Computed values

| Crystal | Case | Functional | Remark | Electron-impact ionization rate coefficient (Maxwellian electrons, kT = 2 eV) [m³/s] | Electron-impact ionization rate coefficient (Maxwellian electrons, kT = 3 eV) [m³/s] | Electron-impact ionization rate coefficient (Maxwellian electrons, kT = 5 eV) [m³/s] | Electron-impact ionization rate coefficient (Maxwellian electrons, kT = 10 eV) [m³/s] |
|---|---|---|---|---|---|---|---|
| gaseous As(vinyl)2 | name: divinylarsenic | binary-encounter-Bethe (BEB) theory on Hartree-Fock orbitals with an ωB97M-V threshold | not checked against measurements | 7.3e-16 | 4.4e-15 | 2.3e-14 | 1e-13 |
| gaseous InMe(OH) | name: hydroxo(methyl)indium | binary-encounter-Bethe (BEB) theory on Hartree-Fock orbitals with an ωB97M-V threshold | not checked against measurements | 4.4e-16 | 2.6e-15 | 1.4e-14 | 6.3e-14 |
| gaseous Ta(OEt)4 | name: tetraethoxotantalum | binary-encounter-Bethe (BEB) theory on Hartree-Fock orbitals with an ωB97M-V threshold | not checked against measurements; Hartree-Fock's electronic state may differ from DFT's | 9.3e-16 | 5.6e-15 | 3.5e-14 | 1.9e-13 |
| gaseous AgCl | name: silver monochloride | binary-encounter-Bethe (BEB) theory on Hartree-Fock orbitals with an ωB97M-V threshold | not checked against measurements; Hartree-Fock's electronic state may differ from DFT's | 3.5e-16 | 2.6e-15 | 1.5e-14 | 6.9e-14 |
| gaseous AlH2(NCO) | name: dihydrido(isocyanato)aluminium | binary-encounter-Bethe (BEB) theory on Hartree-Fock orbitals with an ωB97M-V threshold | not checked against measurements | 1.2e-16 | 1.2e-15 | 8.5e-15 | 4.8e-14 |
| gaseous InMe3(PH3) | name: trimethyl(phosphine)indium | binary-encounter-Bethe (BEB) theory on Hartree-Fock orbitals with an ωB97M-V threshold | not checked against measurements | 7.4e-16 | 5e-15 | 2.9e-14 | 1.4e-13 |
| gaseous TiCl(NH2)3 | name: triamidochlorotitanium | binary-encounter-Bethe (BEB) theory on Hartree-Fock orbitals with an ωB97M-V threshold | not checked against measurements; Hartree-Fock's electronic state may differ from DFT's | 3.1e-16 | 2.7e-15 | 1.8e-14 | 9.6e-14 |
| gaseous c-C4H6F2 | name: 1,1-difluorocyclobutane | binary-encounter-Bethe (BEB) theory on Hartree-Fock orbitals with an ωB97M-V threshold | not checked against measurements | 7.8e-17 | 9e-16 | 7.9e-15 | 5.3e-14 |
| gaseous Ru(PhEt)(dmbd) | name: (2,3-dimethylbutadiene)(ethylbenzene)ruthenium | binary-encounter-Bethe (BEB) theory on Hartree-Fock orbitals with an ωB97M-V threshold | not checked against measurements; Hartree-Fock's electronic state may differ from DFT's | 2e-15 | 1.1e-14 | 5.9e-14 | 2.8e-13 |
| gaseous Si(OH)(OtBu) | name: (tert-butoxo)(hydroxo)silicon | binary-encounter-Bethe (BEB) theory on Hartree-Fock orbitals with an ωB97M-V threshold | not checked against measurements | 3.5e-16 | 2.8e-15 | 1.9e-14 | 1e-13 |
| gaseous Te(OH)(OEt) | name: ethoxo(hydroxo)tellurium | binary-encounter-Bethe (BEB) theory on Hartree-Fock orbitals with an ωB97M-V threshold | not checked against measurements | 5.5e-16 | 3.4e-15 | 1.9e-14 | 9.1e-14 |
| gaseous CrOF2 | name: difluorooxochromium | binary-encounter-Bethe (BEB) theory on Hartree-Fock orbitals with an ωB97M-V threshold | not checked against measurements; Hartree-Fock's electronic state may differ from DFT's | 1.5e-17 | 2.3e-16 | 2.7e-15 | 2.2e-14 |
| gaseous TaHCl2 | name: dichlorohydridotantalum | binary-encounter-Bethe (BEB) theory on Hartree-Fock orbitals with an ωB97M-V threshold | not checked against measurements; Hartree-Fock's electronic state may differ from DFT's | 3.5e-16 | 2.6e-15 | 1.7e-14 | 8.3e-14 |
| gaseous SiEt2Cl | name: chlorodiethylsilicon | binary-encounter-Bethe (BEB) theory on Hartree-Fock orbitals with an ωB97M-V threshold | not checked against measurements | 5.9e-16 | 3.9e-15 | 2.4e-14 | 1.2e-13 |
| gaseous RhOBr | name: bromooxorhodium | binary-encounter-Bethe (BEB) theory on Hartree-Fock orbitals with an ωB97M-V threshold | not checked against measurements; its ionization threshold is unsure; Hartree-Fock's electronic state may differ from DFT's | 2.9e-16 | 2.3e-15 | 1.5e-14 | 7.2e-14 |
| gaseous RhCp(CO)(py) | name: carbonyl(cyclopentadienyl)(pyridine)rhodium | binary-encounter-Bethe (BEB) theory on Hartree-Fock orbitals with an ωB97M-V threshold | not checked against measurements; Hartree-Fock's electronic state may differ from DFT's | 2e-15 | 1e-14 | 5e-14 | 2.3e-13 |